DFT results

Crystal, Symmetry, Case, Method, Remark, Highest phonon wavenumber at q = 0 (without LO–TO splitting) [1/cm]
tetragonal BaSr3Pd, No. 107, -, PET-MAD-S 1.6 (machine-learned potential), without LO-TO splitting, 124
tetragonal SrCu2GeSe4, No. 121, -, SevenNet-l3i5 (machine-learned potential), without LO-TO splitting, 254
orthorhombic ordered Cs0.5Rb1.5PF5, No. 25, -, PET-MAD-S 1.6 (machine-learned potential), without LO-TO splitting, 703
tetragonal RbZn4As3, No. 123, +0.5% (001) biaxial strain, PBEsol, without LO-TO splitting, 225